DFT (r2SCAN) run on Li9Rh7B4 in Cmmm finished: magnetization M = 0.00 Bohr magnetons per atom
PBEsol+DMFT at 600 K run on Pb2Mn3(HPO4)2(PO4)2 in P21/c, monoclinic finished: share of the density of states projected onto magnetic ions at the poorer edge of that gap = 0.0 %
r²SCAN+U run on strontium titanium rhenium oxide Sr2TiReO6 in P4/mmm, tetragonal finished: site magnetic moment (max.) = 1.05 Bohr magnetons, magnetization = 0.00 T, energy gain of the FM state over the most stable alternative spin configuration = -296 meV per magnetic atom
DFT (r2SCAN) run on ScZrAs2 in P4/mmm finished: bulk modulus = 110 GPa
r²SCAN+rVV10 run on sodium molybdenum bromide Na3Mo2Br9 in P1, triclinic finished: calculated E_g (direct) = 2.35 eV
DFT-PBE run on intermetallic LaMgPd in P-62m, hexagonal finished: shear modulus G = 21 GPa, Young's modulus = 57 GPa
r²SCAN+U run on chromium vanadium oxide CrV2O5 in Cmc21, orthorhombic finished: D_calc = 4.41 g cm⁻³
r²SCAN+U run on orthorhombic perovskite sodium iron trifluoride finished: D_calc = 3.72 g cm⁻³, energy relative to competing phases = -2 meV/atom
DFT (r2SCAN) run on potassium copper palladium chloride K2CuPdCl5 in P4/mmm, tetragonal finished: bulk modulus = 33 GPa
DFT-PBE run on GdTa2B6 in P6/mmm finished: magnetization M = 0.00 Bohr magnetons per atom
r²SCAN with spin-orbit coupling run on AgBiSeCl2 in Cmcm finished: VBM spin splitting (r2SCAN) = 0.000 meV, Rashba spin-orbit coupling strength at the top of the valence band in r2SCAN = 0.00 eV Å, spin splitting at the bottom of the conduction band with the r2SCAN meta-GGA = 0.000 meV, Rashba parameter at the conduction band minimum (r2SCAN) = 0.00 eV Å, valley splitting Δ_v of the valence band edge at the r²SCAN level = 0.000 meV
DFT (r2SCAN) run on hafnium nitride in P63/mmc, hexagonal finished: magnetization M = 0.00 Bohr magnetons per atom
DFT (r2SCAN) run on BePO3F in P3m1, trigonal finished: ε_∞ (r2SCAN) = 1.81
the free ion's multiplets run on intermetallic Li3EuBi2 in P-3m1, trigonal finished: free-ion μ_eff of the f ion at room temperature = 7.9 Bohr magnetons
DFT (r2SCAN) run on Pb2BiO2(AsO4) in Cmc21, orthorhombic finished: D_calc = 7.98 g cm⁻³, E_coh = 4.17 eV atom⁻¹
hybrid DFT (HSE06) run on copper niobium iodide CuNbI6 in P2/m, monoclinic finished: calculated electronic band gap = 0.48 eV
DFT (r2SCAN) run on lithium hafnium selenide LiHfSe2 in R-3m, rhombohedral finished: formation energy = -1.45 eV atom⁻¹
DFT (r2SCAN) run on titanium tungsten oxide TiWO4 in P21/c, monoclinic finished: cell volume per atom = 10.9 Å³/atom
DFT-PBE run on intermetallic BaSn3 in P63/mmc, hexagonal finished: formation energy = -0.47 eV atom⁻¹; vs expt.: formation enthalpy = -46.5 kcal/mol (298 K)
r²SCAN+U+rVV10 run on TiVBr2Cl2 in P2/m, monoclinic finished: D_calc = 3.72 g cm⁻³
DFT (r2SCAN) run on Y3Au4Si4 in Immm finished: formation energy = -0.75 eV atom⁻¹
r²SCAN+rVV10 run on potassium sodium chloride KNaCl2 in I41/amd, tetragonal finished: cell volume per atom = 26.2 Å³/atom
r²SCAN+rVV10 run on BNI in Aem2 finished: magnetization M = 0.00 Bohr magnetons per atom
DFT (r2SCAN) run on SrTc2As2 in I4/mmm finished: magnetization M = 0.36 Bohr magnetons per atom